Relaxed structures from a DFT study of C on Si's site near the interface of SiO2 on the polar faces of 4H-SiC (model 3)

They can include metastable forms and reference structures, such as a clean host or a free molecule. Learned potentials proposed many of the starting structures, and made any amorphous part.

A periodic cell (C92H8O62Si118, charge +1, net moment 1 μB), relaxed in r2SCAN:
280
Lattice="11.0972 0 0 -0.4268 11.089 0 -0.2774 0.1456 26.3739" pbc="T T T"
C 4.095 4.482 0.575
C 3.265 7.475 0.564
C 0.027 0.043 0.746
C 8.019 0.784 0.668
C 5.017 1.519 0.697
C 1.95 2.165 0.747
C 10.119 3.002 0.727
C 7.12 3.76 0.661
C 1.141 5.207 0.738
C 6.298 6.703 0.748
C 5.496 9.642 0.667
C 9.284 5.958 0.778
C 0.322 8.163 0.784
C 8.5 8.973 0.808
C 2.408 10.409 0.831
Si 3.707 2.749 1.234
Si 9.754 1.255 1.276
Si 6.726 2.025 1.304
Si 0.707 3.491 1.343
Si 8.831 4.236 1.312
Si 5.829 4.974 1.284
Si 2.854 5.73 1.252
Si 8.014 7.196 1.334
Si 4.999 7.936 1.287
Si 4.184 10.88 1.284
Si -0.121 6.446 1.362
Si 2.018 8.642 1.364
Si 10.214 9.435 1.405
Si 7.161 10.179 1.361
Si 1.601 0.53 1.629
C 9.723 1.265 3.203
C 6.72 2.013 3.198
C 3.714 2.751 3.165
C 0.741 3.486 3.232
C 8.846 4.226 3.211
C 5.847 4.97 3.184
C 2.877 5.721 3.171
C -0.105 6.448 3.248
C 8.009 7.206 3.225
C 5.001 7.932 3.191
C 7.159 10.152 3.237
C 4.163 10.879 3.201
C 2.034 8.657 3.254
C 10.17 9.415 3.283
C 1.607 0.532 3.415
Si 8.43 2.5 3.841
Si 5.429 3.248 3.821
Si 2.453 3.993 3.833
Si 7.565 5.465 3.835
Si 4.576 6.207 3.829
Si 6.714 8.422 3.848
Si 6.295 0.289 3.851
Si 3.339 1.039 3.891
Si 0.301 1.782 3.916
Si 10.554 4.727 3.864
Si 1.604 6.933 3.871
Si 9.716 7.685 3.882
Si 3.738 9.159 3.863
Si 8.87 10.641 3.878
Si 0.759 9.873 3.952
C 6.299 0.282 5.748
C 8.435 2.499 5.742
C 5.439 3.244 5.725
C 2.46 3.989 5.74
C 7.574 5.463 5.736
C 4.585 6.205 5.732
C 6.719 8.415 5.746
C 3.327 1.033 5.78
C 0.319 1.775 5.796
C 10.57 4.727 5.76
C 1.61 6.939 5.768
C 9.717 7.683 5.775
C 3.738 9.161 5.762
C 0.759 9.888 5.827
C 8.867 10.634 5.772
Si 1.611 0.54 6.422
Si 9.712 1.271 6.399
Si 6.722 2.009 6.362
Si 3.74 2.76 6.383
Si 0.758 3.501 6.4
Si 8.862 4.23 6.368
Si 5.864 4.971 6.36
Si 2.888 5.709 6.387
Si -0.095 6.453 6.401
Si 8.006 7.187 6.379
Si 5.013 7.923 6.382
Si 2.042 8.657 6.424
Si 10.143 9.402 6.427
Si 7.155 10.135 6.384
Si 4.171 10.881 6.396
C 6.721 2.005 8.247
C 5.864 4.972 8.249
C 1.607 0.541 8.318
C 9.719 1.266 8.276
C 3.734 2.759 8.268
C 0.765 3.499 8.291
C 8.874 4.235 8.251
C 2.885 5.712 8.281
C -0.088 6.463 8.293
C 8.015 7.19 8.265
C 5.011 7.921 8.274
C 2.038 8.663 8.315
C 10.148 9.408 8.32
C 7.158 10.127 8.274
C 4.163 10.879 8.281
Si 8.012 0.768 8.885
Si 5.006 1.521 8.897
Si 2.044 2.267 8.949
Si 10.15 2.99 8.898
Si 7.16 3.739 8.855
Si 4.156 4.473 8.911
Si 1.184 5.224 8.935
Si 9.303 5.966 8.9
Si 6.311 6.699 8.888
Si 3.31 7.425 8.945
Si 8.448 8.902 8.943
Si 5.446 9.644 8.908
Si 2.461 10.389 8.945
Si 0.334 8.183 8.969
Si 10.568 11.133 8.96
C 7.167 3.742 10.719
C 8.008 0.757 10.756
C 4.997 1.521 10.783
C 10.153 2.98 10.778
C 4.149 4.473 10.806
C 1.179 5.228 10.834
C 9.322 5.971 10.785
C 6.321 6.703 10.766
C 5.444 9.64 10.793
C 2.457 10.395 10.843
C 2.049 2.273 10.862
C 3.301 7.421 10.857
C 0.342 8.199 10.89
C 8.463 8.893 10.858
C -0.533 11.142 10.875
Si 6.725 2.011 11.313
Si 8.884 4.237 11.341
Si 5.878 4.973 11.333
Si 0.742 3.505 11.449
Si 5.025 7.909 11.42
Si 7.158 10.127 11.414
Si 4.171 10.881 11.433
Si 1.612 0.547 11.496
Si 9.67 1.282 11.461
Si 3.764 2.764 11.512
Si 2.875 5.688 11.504
Si -0.083 6.468 11.49
Si 8.027 7.148 11.464
Si 2.052 8.689 11.532
Si 10.158 9.427 11.556
C 6.724 1.988 13.122
C 5.867 4.974 13.146
C 8.918 4.246 13.164
C 0.715 3.509 13.329
C 5.036 7.873 13.29
C 7.15 10.1 13.284
C 4.194 10.873 13.319
C 1.618 0.579 13.391
C 9.622 1.29 13.384
C -0.054 6.481 13.403
C 8.037 7.101 13.388
C 3.801 2.765 13.505
C 2.873 5.663 13.457
C 2.09 8.715 13.472
C 10.171 9.454 13.525
Si 6.331 0.321 13.801
Si 0.244 1.789 13.896
Si 8.29 2.648 13.895
Si 5.657 3.293 13.929
Si 10.524 4.76 13.927
Si 7.543 5.258 13.914
Si 4.641 6.13 13.884
Si 6.749 8.345 13.872
Si 3.372 1.008 14.011
Si 3.865 9.148 14.01
Si 8.786 10.651 14.032
Si 2.393 3.905 14.09
Si 1.66 6.983 14.059
Si 9.724 7.675 14.052
Si 0.827 9.987 14.158
C 7.174 3.724 15.139
O 6.446 0.531 15.413
O 0.08 1.866 15.507
O 4.867 5.934 15.488
H 9.709 7.633 15.533
O 6.719 8.25 15.495
O 3.442 0.809 15.641
O 10.24 4.862 15.556
O 4.235 9.122 15.643
O 2.042 3.629 15.72
O 1.783 7.161 15.69
O 8.464 10.661 15.661
O 1.064 10.229 15.816
H 7.18 3.718 16.224
Si 5.569 8.729 16.533
Si 7.115 11.09 16.477
Si 0.996 2.653 16.579
Si 2.422 0.167 16.739
Si 10.532 4.931 17.149
Si 4.743 6.02 17.088
Si 1.91 6.749 17.249
O 6.317 9.939 17.315
O 7.913 1.222 17.442
O 1.694 1.462 17.408
O 3.212 5.853 17.516
O 5.252 7.501 17.532
O -0.024 3.453 17.553
O 0.645 5.868 17.576
O 5.541 4.808 17.766
O 9.353 5.628 18.023
O 2.772 10.575 18.008
O 1.916 7.908 18.372
Si 7.624 1.667 18.946
O 7.1 3.192 19.036
Si 5.761 4.086 19.196
Si 9.654 6.457 19.423
O 10.588 7.822 19.372
C 2.655 10.552 19.4
O 4.513 3.116 19.585
O 6.527 0.698 19.654
Si 1.031 8.344 19.659
O 9.021 1.535 19.753
O 3.753 9.778 19.835
O 1.432 9.963 19.786
O 3.101 0.773 19.938
O 8.18 6.874 19.947
O 6.026 5.268 20.273
O 10.398 5.356 20.371
O 5.788 7.923 20.396
Si 3.831 2.075 20.653
Si 6.759 6.655 20.697
Si 4.7 9.012 20.938
O 1.369 7.701 21.119
Si 6.276 0.612 21.263
Si 9.057 1.699 21.352
O 4.989 1.51 21.637
O 2.866 2.995 21.597
O 9.413 3.222 21.693
O 5.567 10.166 21.691
Si 10.334 4.543 21.765
O 10.133 0.702 22.02
O 7.599 1.254 21.953
O 2.789 5.7 21.995
O 3.784 8.181 21.968
Si 2.471 7.282 22.232
O 0.685 4.163 22.348
O 7.112 6.489 22.283
Si 2.294 4.229 22.493
O 9.594 5.506 22.811
O 8.74 9.652 23.245
Si 8.202 6.032 23.381
Si 9.502 11.069 23.438
O 2.039 7.569 23.811
O 2.707 4.162 24.088
O -0.124 11.015 24.113
O 8.663 7.288 24.276
Si 8.063 8.75 24.407
O 9.04 0.816 24.487
O 7.619 4.999 24.457
O 6.457 8.639 24.521
O 5.226 4.02 24.612
O 7.212 2.457 24.652
O 4.081 6.364 24.735
O 3.964 9.092 24.671
O 5.944 11.127 24.666
Si 3.178 7.701 25.009
Si 3.88 4.775 25.052
Si 7.594 1.001 25.183
Si 6.729 3.879 25.174
Si 5.378 9.684 25.177
Si 0.806 0.385 25.561
O 1.368 1.959 25.716
O 8.555 9.423 25.79
O 1.754 10.57 25.794
H 4.746 1.648 25.972
H 9.879 3.168 26.002
H 0.804 5.341 26.013
H 6.045 6.848 26.026
H 9.038 6.123 26.061
H 0.037 8.319 26.06

A periodic cell (C92H8O62Si118, charge +1, net moment 1 μB), relaxed in r2SCAN:
280
Lattice="11.0972 0 0 -0.4268 11.089 0 -0.2774 0.1456 26.3739" pbc="T T T"
C 8.02 0.805 0.646
C 7.11 3.777 0.65
C 4.098 4.516 0.597
C 3.264 7.504 0.576
C 0.027 0.06 0.734
C 5.013 1.537 0.684
C 1.949 2.186 0.734
C 10.117 3.019 0.712
C 1.141 5.228 0.733
C 6.298 6.721 0.744
C 5.5 9.661 0.658
C 9.283 5.973 0.771
C 0.321 8.179 0.778
C 8.5 8.994 0.803
C 2.405 10.425 0.824
Si 3.704 2.768 1.225
Si 9.755 1.272 1.261
Si 6.723 2.04 1.29
Si 0.708 3.509 1.328
Si 8.827 4.25 1.299
Si 5.83 4.995 1.29
Si 2.849 5.755 1.26
Si 8.015 7.213 1.326
Si 5.003 7.956 1.287
Si 4.18 10.897 1.272
Si -0.123 6.462 1.355
Si 2.013 8.665 1.367
Si 10.215 9.452 1.397
Si 7.164 10.2 1.351
Si 1.602 0.55 1.615
C 9.719 1.276 3.187
C 6.716 2.023 3.183
C 3.71 2.763 3.154
C 0.737 3.497 3.217
C 8.842 4.236 3.197
C 5.846 4.982 3.181
C 2.872 5.735 3.171
C -0.109 6.459 3.239
C 8.006 7.217 3.214
C 4.999 7.944 3.185
C 7.156 10.165 3.225
C 4.158 10.89 3.188
C 2.029 8.669 3.251
C 10.167 9.426 3.273
C 1.603 0.543 3.402
Si 6.291 0.299 3.837
Si 8.426 2.509 3.825
Si 5.426 3.257 3.809
Si 2.448 4.003 3.821
Si 7.564 5.475 3.826
Si 4.572 6.218 3.823
Si 6.713 8.433 3.837
Si 3.334 1.048 3.877
Si 0.298 1.792 3.901
Si 10.55 4.736 3.85
Si 1.597 6.944 3.866
Si 9.713 7.695 3.871
Si 3.733 9.169 3.853
Si 0.755 9.885 3.941
Si 8.867 10.652 3.864
C 6.293 0.285 5.732
C 8.429 2.503 5.726
C 5.434 3.247 5.711
C 2.454 3.992 5.726
C 10.564 4.73 5.746
C 7.57 5.467 5.724
C 4.578 6.208 5.721
C 6.714 8.419 5.733
C 3.731 9.165 5.749
C 3.321 1.037 5.765
C 0.312 1.779 5.78
C 1.602 6.943 5.758
C 9.712 7.686 5.763
C 0.753 9.892 5.814
C 8.861 10.638 5.757
Si 6.716 2.011 6.345
Si 5.858 4.974 6.345
Si 1.604 0.543 6.405
Si 9.705 1.274 6.381
Si 3.734 2.763 6.366
Si 0.751 3.504 6.384
Si 8.856 4.233 6.352
Si 2.881 5.711 6.373
Si -0.103 6.454 6.387
Si 8 7.19 6.364
Si 5.007 7.926 6.368
Si 2.034 8.659 6.409
Si 10.136 9.405 6.411
Si 7.149 10.138 6.366
Si 4.164 10.884 6.38
C 6.714 2.001 8.228
C 3.726 2.755 8.25
C 8.866 4.231 8.235
C 5.856 4.968 8.232
C 8.007 7.186 8.249
C 1.599 0.537 8.299
C 9.711 1.263 8.258
C 0.756 3.496 8.275
C 2.876 5.707 8.266
C -0.096 6.457 8.279
C 5.003 7.916 8.258
C 2.029 8.657 8.299
C 10.139 9.402 8.303
C 7.15 10.123 8.255
C 4.155 10.875 8.263
Si 7.151 3.734 8.834
Si 8.003 0.763 8.863
Si 4.997 1.518 8.873
Si 2.035 2.263 8.926
Si 10.142 2.985 8.878
Si 4.147 4.469 8.891
Si 1.175 5.219 8.919
Si 9.293 5.961 8.883
Si 6.302 6.694 8.869
Si 3.301 7.418 8.926
Si 0.324 8.177 8.95
Si 8.437 8.896 8.922
Si 5.439 9.639 8.884
Si 2.452 10.382 8.921
Si 10.557 11.128 8.936
C 7.998 0.746 10.735
C 7.158 3.73 10.696
C 6.311 6.691 10.747
C 4.987 1.511 10.759
C 2.039 2.26 10.839
C 10.144 2.969 10.759
C 4.139 4.461 10.786
C 1.17 5.214 10.822
C 9.311 5.96 10.77
C 3.292 7.406 10.839
C 8.449 8.881 10.837
C 5.436 9.628 10.769
C 2.448 10.378 10.818
C 10.551 11.129 10.85
C 0.329 8.184 10.873
Si 6.716 1.999 11.286
Si 8.874 4.223 11.316
Si 5.87 4.958 11.307
Si 9.66 1.27 11.433
Si 0.733 3.488 11.427
Si 8.016 7.135 11.443
Si 5.018 7.898 11.393
Si 7.148 10.115 11.39
Si 4.163 10.868 11.395
Si 1.601 0.529 11.455
Si 3.754 2.751 11.482
Si 2.867 5.672 11.486
Si -0.093 6.452 11.473
Si 2.042 8.668 11.503
Si 10.141 9.412 11.524
C 6.712 1.973 13.095
C 8.903 4.23 13.138
C 5.855 4.956 13.119
C 1.605 0.549 13.347
C 0.705 3.483 13.313
C 5.025 7.862 13.265
C 7.135 10.087 13.264
C 4.183 10.856 13.279
C 9.609 1.275 13.359
C -0.066 6.457 13.396
C 8.021 7.086 13.373
C 2.075 8.685 13.449
C 3.788 2.744 13.478
C 2.868 5.638 13.454
C 10.147 9.432 13.494
Si 6.316 0.309 13.769
Si 3.359 0.984 13.946
Si 0.235 1.757 13.859
Si 8.279 2.63 13.866
Si 5.646 3.274 13.9
Si 10.51 4.729 13.898
Si 7.531 5.24 13.888
Si 4.641 6.118 13.855
Si 6.736 8.333 13.852
Si 1.65 6.952 14.049
Si 9.709 7.653 14.03
Si 3.851 9.136 13.967
Si 8.769 10.639 14.008
Si 2.382 3.871 14.074
Si 0.798 9.949 14.085
C 7.162 3.705 15.113
O 6.417 0.527 15.384
O 0.104 1.773 15.476
O 10.22 4.791 15.531
O 4.928 5.956 15.455
H 9.696 7.619 15.514
O 6.698 8.253 15.481
O 3.413 0.766 15.582
O 4.212 9.138 15.602
O 8.441 10.666 15.641
O 2.029 3.561 15.71
O 1.779 7.104 15.698
O 1.011 10.162 15.759
H 7.169 3.702 16.198
Si 5.541 8.752 16.497
Si 7.091 11.108 16.451
Si 2.365 0.113 16.614
Si 0.994 2.568 16.56
Si 4.785 6.029 17.048
Si 10.507 4.814 17.119
Si 1.934 6.562 17.212
O 6.288 9.956 17.292
O 7.886 1.251 17.408
O 1.691 1.358 17.39
O 3.261 5.696 17.42
O -0.062 3.333 17.524
O 0.651 5.716 17.543
O 5.157 7.548 17.51
O 5.695 4.931 17.766
O 2.805 10.417 17.83
O 9.332 5.514 18
O 1.974 7.623 18.45
Si 7.622 1.71 18.914
O 7.143 3.248 19.036
C 2.695 9.965 19.021
Si 5.833 4.19 19.198
O 10.569 7.7 19.264
Si 9.611 6.355 19.384
O 1.522 9.737 19.541
O 6.493 0.774 19.61
O 4.523 3.365 19.607
Si 0.987 8.113 19.635
O 3.792 9.574 19.565
O 9.02 1.534 19.716
O 8.189 6.9 19.91
O 3.138 1.108 20.07
O 6.097 5.332 20.314
O 10.357 5.303 20.373
O 5.815 7.975 20.447
Si 3.873 2.345 20.727
Si 6.804 6.711 20.725
Si 4.678 9.016 20.91
Si 6.226 0.736 21.216
O 1.222 7.73 21.185
Si 9.07 1.656 21.321
O 5.344 10.306 21.58
O 5.116 1.798 21.66
O 9.423 3.173 21.706
O 3.001 3.247 21.759
Si 10.31 4.511 21.787
O 7.626 1.175 21.915
O 3.653 8.292 21.89
O 10.152 0.661 21.98
O 2.721 5.832 22.085
O 7.155 6.601 22.304
Si 2.376 7.388 22.291
O 0.666 4.204 22.387
Si 2.26 4.363 22.608
O 9.556 5.482 22.812
O 8.746 9.652 23.239
Si 8.201 6.062 23.408
Si 9.505 11.074 23.421
O 2 7.692 23.863
O -0.127 11.025 24.105
O 2.607 4.301 24.211
O 8.697 7.301 24.306
O 9.034 0.848 24.443
Si 8.076 8.762 24.412
O 7.558 5.04 24.451
O 6.467 8.65 24.511
O 7.188 2.484 24.631
O 5.177 4.05 24.617
O 5.956 11.139 24.645
O 4.069 6.426 24.74
O 3.978 9.127 24.659
Si 3.172 7.761 25.043
Si 3.864 4.842 25.099
Si 7.595 1.028 25.16
Si 6.689 3.898 25.165
Si 5.394 9.704 25.174
Si 0.81 0.396 25.552
O 1.371 1.969 25.702
O 8.553 9.457 25.785
O 1.749 10.568 25.783
H 4.738 1.664 25.959
H 9.878 3.184 25.987
H 0.814 5.364 26.008
H 6.042 6.863 26.023
H 9.041 6.138 26.055
H 0.042 8.336 26.054

A periodic cell (C92H8O62Si118, charge +2), relaxed in r2SCAN:
280
Lattice="11.0972 0 0 -0.4268 11.089 0 -0.2774 0.1456 26.3739" pbc="T T T"
C 4.105 4.492 0.549
C 3.265 7.487 0.54
C 7.13 3.765 0.642
C 5.497 9.646 0.647
C 0.031 0.048 0.729
C 8.024 0.785 0.65
C 5.024 1.527 0.677
C 1.956 2.168 0.721
C 10.124 3.006 0.71
C 1.146 5.213 0.719
C 6.302 6.709 0.729
C 9.29 5.964 0.767
C 0.325 8.17 0.767
C 8.501 8.978 0.794
C 2.414 10.42 0.812
Si 3.713 2.76 1.211
Si 2.859 5.741 1.228
Si 9.756 1.26 1.259
Si 6.734 2.031 1.284
Si 0.71 3.5 1.326
Si 8.836 4.242 1.299
Si 5.837 4.98 1.264
Si -0.118 6.453 1.347
Si 8.016 7.201 1.32
Si 5 7.942 1.267
Si 2.019 8.65 1.349
Si 7.162 10.184 1.346
Si 4.189 10.888 1.268
Si 10.215 9.441 1.39
Si 1.601 0.538 1.613
C 3.72 2.76 3.144
C 9.728 1.271 3.187
C 6.726 2.02 3.18
C 0.747 3.493 3.213
C 8.853 4.233 3.197
C 5.854 4.977 3.166
C 2.883 5.729 3.151
C -0.099 6.456 3.233
C 8.014 7.213 3.21
C 5.006 7.939 3.173
C 2.039 8.666 3.238
C 7.163 10.159 3.222
C 4.169 10.888 3.184
C 10.175 9.422 3.268
C 1.612 0.54 3.399
Si 6.299 0.298 3.836
Si 8.435 2.508 3.825
Si 5.435 3.257 3.803
Si 2.459 4.003 3.814
Si 10.559 4.736 3.849
Si 7.57 5.473 3.82
Si 4.581 6.215 3.811
Si 6.718 8.43 3.833
Si 3.743 9.168 3.846
Si 3.344 1.048 3.873
Si 0.305 1.791 3.9
Si 1.609 6.942 3.855
Si 9.72 7.693 3.868
Si 0.764 9.882 3.938
Si 8.873 10.65 3.863
C 6.306 0.291 5.732
C 8.442 2.508 5.727
C 5.446 3.253 5.707
C 2.467 3.999 5.723
C 10.577 4.736 5.744
C 7.581 5.472 5.721
C 4.591 6.214 5.715
C 6.725 8.424 5.732
C 3.744 9.17 5.745
C 3.334 1.043 5.763
C 0.326 1.784 5.78
C 1.617 6.949 5.751
C 9.724 7.692 5.761
C 0.766 9.897 5.812
C 8.873 10.643 5.758
Si 6.729 2.018 6.347
Si 5.871 4.98 6.344
Si 1.619 0.549 6.407
Si 9.719 1.28 6.384
Si 3.748 2.77 6.367
Si 0.766 3.511 6.385
Si 8.87 4.239 6.353
Si 2.896 5.718 6.372
Si -0.087 6.462 6.386
Si 8.013 7.197 6.365
Si 5.02 7.932 6.368
Si 2.05 8.665 6.409
Si 10.15 9.411 6.414
Si 7.162 10.144 6.37
Si 4.178 10.889 6.381
C 6.729 2.017 8.231
C 8.88 4.247 8.237
C 5.869 4.985 8.234
C 1.615 0.552 8.303
C 9.726 1.277 8.262
C 3.742 2.771 8.252
C 0.772 3.511 8.276
C 2.891 5.724 8.266
C -0.081 6.474 8.279
C 8.021 7.202 8.252
C 5.017 7.932 8.26
C 2.044 8.673 8.301
C 10.154 9.418 8.307
C 7.166 10.138 8.261
C 4.171 10.89 8.265
Si 7.165 3.751 8.841
Si -0.094 0.054 8.948
Si 8.02 0.779 8.872
Si 5.014 1.532 8.881
Si 2.053 2.277 8.933
Si 10.158 3 8.884
Si 4.163 4.485 8.898
Si 1.192 5.236 8.922
Si 9.311 5.978 8.888
Si 6.319 6.71 8.877
Si 3.318 7.435 8.933
Si 8.456 8.913 8.933
Si 5.455 9.654 8.895
Si 2.47 10.398 8.93
Si 0.342 8.193 8.958
C 8.016 0.772 10.745
C 7.169 3.758 10.704
C 5.005 1.536 10.766
C 2.057 2.284 10.844
C 10.16 2.993 10.763
C 4.154 4.489 10.793
C 1.186 5.24 10.822
C 9.328 5.986 10.772
C 6.327 6.718 10.756
C 3.308 7.434 10.845
C 5.454 9.653 10.781
C 2.467 10.405 10.826
C -0.098 0.065 10.863
C 0.349 8.212 10.88
C 8.471 8.908 10.85
Si 6.731 2.028 11.3
Si 8.886 4.252 11.323
Si 5.88 4.992 11.328
Si 0.75 3.516 11.434
Si 5.032 7.925 11.411
Si 7.165 10.143 11.408
Si 4.181 10.896 11.415
Si 1.622 0.557 11.477
Si 9.678 1.298 11.452
Si 3.771 2.781 11.494
Si 2.878 5.705 11.498
Si -0.079 6.482 11.483
Si 8.032 7.163 11.457
Si 2.06 8.701 11.521
Si 10.164 9.441 11.551
C 6.734 2.007 13.107
C 8.919 4.26 13.139
C 5.868 4.997 13.145
C 0.728 3.515 13.312
C 5.044 7.892 13.282
C 7.161 10.119 13.28
C 4.208 10.891 13.3
C 1.634 0.586 13.368
C 9.634 1.307 13.377
C -0.05 6.49 13.395
C 8.043 7.116 13.381
C 3.811 2.784 13.479
C 2.874 5.681 13.453
C 2.1 8.726 13.459
C 10.18 9.467 13.527
Si 6.341 0.344 13.794
Si 0.263 1.796 13.88
Si 8.297 2.668 13.883
Si 5.665 3.311 13.918
Si 10.529 4.761 13.899
Si 7.55 5.275 13.905
Si 4.638 6.154 13.888
Si 6.756 8.364 13.869
Si 3.387 1.029 13.973
Si 3.872 9.17 13.994
Si 8.794 10.672 14.036
Si 2.403 3.921 14.076
Si 1.657 7 14.07
Si 9.73 7.684 14.051
Si 0.843 9.996 14.14
C 7.18 3.744 15.129
O 6.459 0.576 15.406
O 0.152 1.825 15.495
O 10.231 4.795 15.516
O 4.832 5.987 15.499
H 9.711 7.631 15.532
O 6.726 8.281 15.493
O 3.471 0.847 15.608
O 4.243 9.171 15.625
O 2.071 3.633 15.706
O 1.747 7.205 15.697
O 8.468 10.707 15.664
O 1.109 10.238 15.806
H 7.192 3.746 16.214
Si 5.574 8.776 16.519
Si 7.122 11.143 16.483
Si 1.037 2.648 16.566
Si 2.441 0.205 16.679
Si 10.507 4.863 17.11
Si 4.686 6.104 17.098
Si 1.813 6.808 17.278
O 6.305 9.992 17.308
O 1.76 1.473 17.414
O 7.905 1.266 17.469
O -0.002 3.409 17.532
O 0.584 5.845 17.514
O 3.161 5.961 17.545
O 5.224 7.576 17.537
O 5.512 4.908 17.78
O 9.26 5.447 17.953
O 2.884 10.605 17.956
O 1.721 7.943 18.408
Si 7.621 1.744 18.965
O 7.07 3.262 19.031
Si 5.73 4.153 19.181
C 3.161 10.797 19.205
O 10.383 7.594 19.334
Si 9.515 6.242 19.375
O 4.493 3.148 19.518
O 6.519 0.764 19.679
Si 0.72 8.331 19.682
O 3.855 9.85 19.736
O 3.313 0.822 19.801
O 8.999 1.655 19.797
O 0.793 9.896 19.821
O 8.037 6.647 19.893
O 10.273 5.123 20.294
O 5.855 5.251 20.361
O 5.776 7.92 20.471
Si 3.899 2.196 20.67
Si 6.685 6.591 20.749
Si 4.71 9.023 20.964
O 1.179 7.603 21.117
Si 6.286 0.654 21.291
Si 9.064 1.703 21.404
O 2.862 3.035 21.568
O 5.011 1.586 21.658
O 5.514 10.214 21.7
Si 10.313 4.509 21.778
O 3.606 8.291 21.838
O 9.399 3.186 21.897
O 10.133 0.661 21.997
O 7.608 1.234 21.997
O 2.788 5.745 21.987
Si 2.346 7.313 22.177
O 0.69 4.185 22.336
O 7.088 6.464 22.321
Si 2.291 4.279 22.483
O 9.624 5.592 22.741
O 8.736 9.629 23.236
Si 8.23 6.026 23.378
Si 9.508 11.041 23.42
O 2.012 7.597 23.785
O 2.733 4.17 24.063
O -0.12 10.998 24.102
O 8.65 7.274 24.302
O 7.722 4.936 24.435
Si 8.056 8.74 24.401
O 9.046 0.805 24.465
O 6.447 8.629 24.503
O 7.18 2.435 24.641
O 5.267 4.087 24.579
O 3.959 9.104 24.633
O 5.951 11.116 24.644
O 4.07 6.39 24.707
Si 3.901 4.801 25.026
Si 3.159 7.72 24.973
Si 7.601 0.988 25.163
Si 6.758 3.878 25.152
Si 5.375 9.681 25.157
Si 0.806 0.385 25.543
O 1.376 1.96 25.699
O 8.541 9.431 25.778
O 1.764 10.582 25.781
H 4.756 1.652 25.951
H 9.882 3.174 25.985
H 0.806 5.348 25.994
H 9.043 6.127 26.05
H 6.05 6.856 26.007
H 0.04 8.326 26.043
